Simulation summary

Calculations on MgGe2Bi2 (space group I4/mmm) with r2SCAN+rVV10 yield an E_form of 0.2 eV atom⁻¹.
Calculations on Ruddlesden-Popper Sr3Mo2O7 (space group I4/mmm) with constrained RPA (on r2SCAN's bands without spin) yield an on-site exchange interaction J of the frontier d bands in the constrained random-phase approximation of 0.30 eV, an energy cost of moving an electron between two ions divided by the hopping broadening of its orbitals of 0.76, a U/W (cRPA, frontier d bands) of 0.85 and a cRPA Hubbard U for the frontier d bands of 3.2 eV.
Calculations on the (103) surface of Ti2MoFe4Sn (space group P4/mmm) with r²SCAN yield an E_surf of 2.2 J/m^2.
With r2SCAN+U, we obtain for LiNi5CoO8 (space group Immm) a calculated band gap Eg of 0.0 eV.